DFT results

At the DFT-PBEsol level, a (010) slab of Ca₆Pd₅Ag (about 15 Å thick ({110} on the underlying cubic axes)) (remark: doubtful) shows a DOS near EF (about ±0.2 eV) of 0.337 states/eV per atom. According to DFT-r2SCAN, Sc3TaNb2C6 (C2/m) has a cell volume per atom of 11.7 A^3/atom. At the DFT-r2SCAN level, the (112̄0) hexagonal CaNbB₄ surface (P6/mmm) (4.6 Å film) shows a surface energy per unit area of 2.54 J/m². At the DFT-PBEsol level, BaPdCuSb2 (P4/nmm) shows an enthalpy of formation of -0.67 eV per atom.